DFT results

At the r2SCAN on HSE06 geometries level, Se on the N site in AlN (charge 0, spin 1/2, about Cs symmetry, nucleus: Se with 4 Al at 2.28 to 2.36 Å, part of the defect, 2.36 Å from the atom with the most spin) shows a local spin population from Voronoi analysis of 0.000 electrons.

At the r2SCAN on HSE06 geometries level, substitutional Sn adjacent to a Co interstitial in Si (charge +1, spin 1, about C2v symmetry, nucleus: Si with 4 Si at 2.35 to 2.39 Å and 1 Co at 2.40 Å, 2.4 Å from the atom with the most spin, mean of 2 alike) shows a local spin population from Voronoi analysis of 0.049 electrons.

According to HSE, Hf on the Si site adjacent to O on the N site in β-Si3N4 (charge 0, spin 1/2, on the N site with 3 Si at a mean 1.73 Å, about Cs symmetry, nucleus: Si with 4 N at 1.66 to 1.76 Å, 3.05 Å from the atom with the most spin, mean of 2 alike) (remark: this charge is never the stable one) has a local spin population from Voronoi analysis of 0.014 electrons, an atomic s spin population ρ_s (PAW sphere) of 0.006 electrons, a p-projected spin magnetization within the atom's PAW sphere of 0.008 electrons and a N_d↑ − N_d↓ in the atom's PAW sphere of 0.001 electrons.

According to DD-PBE0 on HSE06 geometries, Ga on the Si site adjacent to a H interstitial in 4H-SiC (4H polytype, charge -1, spin 1/2, on the quasi-cubic site of Si, about Cs symmetry, nucleus: Si with 4 C at 1.85 to 1.90 Å, 3.9 Å from the atom with the most spin, mean of 2 alike) (remark: this charge is never the stable one) has a local spin population from Voronoi analysis of 0.019 electrons.